First-principles data

At the HSE06 on r2SCAN geometries level, an H atom (of a hydroxyl; nearest O at 0.970 and 2.24 Å; its O has In at 2.26 Å (which has 6 O), In at 2.30 Å (6 O), In at 2.46 Å (6 O)) at interstitial H (charge -1; as a hydroxyl; nearest metals In at 2.5 Å, In at 2.7 Å, Zn at 2.7 Å, In at 2.7 Å and In at 2.9 Å) in amorphous InGaZnO4 of low density (5.53 g/cm³) (remark: such values missed their lab check, which had only other elements; a learned potential made the glass; metals trap two of the electrons, and in HSE06 such forms are almost never as stable as charge +1; includes a lasting rearrangement of the glass) shows a ²H quadrupole coupling constant C_Q of 0.290 MHz and an electric field gradient asymmetry parameter of 0.06. At the HSE06 ΔSCF on r2SCAN+rVV10 geometries level, a C atom (in C12H15Hf; bonded to 3 H and C; one of 2 alike) of the adsorbed product of the step O-Hf(MeCp)2(OMe)* → O-HfH(MeCp)2* + H2C=O (earlier: Hf(MeCp)2Me(OMe) binds at O-H and loses Me as CH4) on hydroxylated α-cristobalite SiO₂(101) (single silanols, 4.9 OH/nm²) (surface concentration Γ = 0.61 nm⁻²) (remark: not checked against measurements; the product may have lower forms) shows a core-level C 1s binding-energy shift (relative to C bonded to 3 H and C in gaseous Hf(MeCp)2Me(OMe)) of 0.20 eV. At the harmonic transition-state theory on r2SCAN+rVV10//rev-vdW-DF2 level, the reaction Ru(dmbd)(CO)3* + O* → Ru(CO)3* + CH3C(CH2)C(CH2)(CH3)O* on Ru(0001) (dmbd: 2,3-dimethylbutadiene) (remark: the same calculation in rev-vdW-DF2 missed its lab check on barriers; a ligand is bound by another atom than usual; only an estimate, as no saddle converged) shows a log10 of the site-normalized forward rate constant in s⁻¹ at unit coverages, 200 °C of -10.4, a log10 of the site-normalized forward rate constant in s⁻¹ at unit coverages, 300 °C of -6.0 and a log10 of the site-normalized forward rate constant in s⁻¹ at unit coverages, 400 °C of -2.9.